First-principles data

BiInRb<sub>2</sub>I<sub>6</sub> (No. 146) by DFT (PBEsol) => bulk elastic modulus 13 GPa
CaH<sub>4</sub>SeO<sub>6</sub> (No. 15), S<sub>O</sub> (next to 2 H and 1 Se), on 1 of 12 sublattice sites by r2SCAN meta-GGA (remark: doubtful: two programs disagree under PBEsol) => average nearest-neighbor distance at the 3-coordinate dopant site 2.331 angstrom
ordered PtS<sub>0.5</sub>Se<sub>1.5</sub>, Vac<sub>Se</sub>[0] (site 1 of 6) in a sheet, 36-site supercell by HISS => calculated largest energy gap near the Fermi level 1.006 eV, calculated energy gap between occupied and unoccupied states 1.006 eV
chalcopyrite GaCuTe<sub>2</sub>, As<sub>Ga</sub>, on 1 of 8 sublattice sites by DFT (PBEsol) => energy of substitution 1.66 eV
Fe3Al5 (P4/mmm), neutral Al vacancy (site 3 of 3), 32-atom cell, Al-rich by DFT (PBEsol) => defect formation energy 2.57 eV
MoInO<sub>4</sub>F (No. 12), P<sub>O</sub> (site 3 of 3), on 1 of 16 sublattice sites by r2SCAN meta-GGA => net spin magnetic moment per cell 1 Bohr magnetons, largest on-site spin moment 0.452 Bohr magnetons
Sc3In2AlN6 (Pmm2), Zr substituting for Sc (site 2 of 3), 1 in 12 by HSE06 hybrid DFT => calculated largest energy gap near the Fermi level 2.296 eV, calculated energy gap between occupied and unoccupied states 0.000 eV
AgPt<sub>5</sub>Mg<sub>6</sub>(001) (No. 10), 6.8-Å-thick slab by DFT (PBEsol) => WF 4.33 eV
Al<sub>7</sub>Mg<sub>2</sub>Ca<sub>3</sub>(100) (No. 12), 9.2-Å-thick slab by DFT-LDA (remark: doubtful: it includes the strain energy of another functional's geometry) => specific surface energy 0.96 J/m²
CuMoTi<sub>2</sub> (No. 225), Vac<sub>Cu</sub>[0], 32-atom supercell, elemental reference states by N12 (remark: doubtful: it includes the strain energy of another functional's geometry) => defect formation energy 1.95 eV
In<sub>3</sub>Pd<sub>4</sub>CaSr<sub>2</sub> (No. 115), Vac<sub>Pd</sub>[0] (site 2 of 3), 30-atom supercell, elemental reference states by PET-OMAD-S (machine-learned potential) => defect formation energy 0.91 eV
AlIn<sub>2</sub>N<sub>3</sub>(100) (No. 119), 5.1-Å-thick slab by HSE06 hybrid DFT => specific surface energy 1.77 J/m²
CaGe<sub>2</sub>P<sub>2</sub> (No. 166), Sn<sub>Ge</sub>, on 1 of 14 sublattice sites by rev-vdW-DF2 => D(E) averaged from about 0.4 eV below to about 0.4 eV above E<sub>F</sub> 0.116 states/eV per atom
Sn<sub>2</sub>Ag<sub>4</sub>Ba<sub>3</sub>(010) (No. 12), 4.8-Å-thick slab by HSE06 hybrid DFT => WF 2.73 eV
Nb2WRh3Al6 (Cmmm) by WC => calculated E<sub>g</sub> 0.00 eV
Cd<sub>4</sub>PbS<sub>3</sub>Se<sub>2</sub> (No. 12), Mn<sub>Cd</sub> (next to 3 S and 3 Se), on 1 of 12 sublattice sites by DFT-LDA => net spin magnetic moment per cell 5 Bohr magnetons, largest on-site spin moment 4.654 Bohr magnetons